[HSE06 on r2SCAN+rVV10 geometries] Ca3Ti2O7 (Ruddlesden-Popper), at equilibrium lattice parameters (remark: not checked against measurements): energy relative to 2 perovskite CaTiO3 + 1 rock-salt CaO = 52.3 meV per formula unit